Simulation summary

orthorhombic SrPtZnSi₂ (F222) was studied in PET-OMat-S (machine-learned potential), where its volume equals 18.6 Å³ per atom. Zn2Ge2P2SbAs (P1) was studied in CAM-B3LYP, where its theoretical band gap equals 3.60 eV. Within revTPSS, monoclinic TaNb₂N₃ (Cm) (remark: doubtful: it includes the strain energy of another functional's geometry) is found to have a formation energy of -1.23 eV per atom. Experimentally, Si0.5Ge0.5 (alloy, amorphous) has an optical gap of 1.43 eV (film, hydrogenated a-Si,Ge:H, about 50 at.% Ge, magnetron sputtered, Tauc plot). SiGe (C2/m) was studied in hybrid DFT (HSE06), where its theoretical band gap equals 1.07 eV. Within SevenNet-0 (machine-learned potential), orthorhombic ordered PdIn₀.₅Ga₀.₅ (Cmmm) is found to have a highest zone-centre vibration of the computed cell of 169.3 cm⁻¹. BaBe2As2 (I4/mmm) (on the lattice of BaBe2P2) was studied in HSE12, where its theoretical band gap equals 0.71 eV. tetragonal CaMg₂H₆ (P4/mmm) ((110) biaxial strain, ε∥ = +2.4%, ε⊥ = 0) was studied in DFT-LDA, where its lowest optical phonon at the zone centre (negative if imaginary) equals 129.9 cm⁻¹, its mean electronic relative permittivity equals 4.137 and its long-wavelength refractive index (mean over directions) equals 2.034. Within DFT (PBEsol), orthorhombic Mn₂B₂Si (Cmmm) ((001)-plane biaxial strain: -1.6%) is found to have a density of states within about 0.2 eV of the Fermi level of 0.558 states/eV per atom, an energy relative to the unstrained cell of 9.033 meV/atom and a mean in-plane stress, positive in tension of -10.97 GPa.